According to r2SCAN, MoV$_{2}$ (space group C2/m) has a worst-axis ρ$_{0λ}$ of 7.75 ×10⁻¹⁶ Ω m².
At the r2SCAN level, V$_{6}$YGe$_{6}$ (space group P6/mmm) shows a worst-axis ρ$_{0λ}$ of 80.3 ×10⁻¹⁶ Ω m².
At the r2SCAN+rVV10 level, LaSrSeS (space group R3m) shows a worst-axis ρ$_{0λ}$ of 24.7 ×10⁻¹⁶ Ω m².
According to r2SCAN, PtNi (space group P$\bar{1}$) has a worst-axis ρ$_{0λ}$ of 12.4 ×10⁻¹⁶ Ω m² and a spin polarisation of the current of 44 %.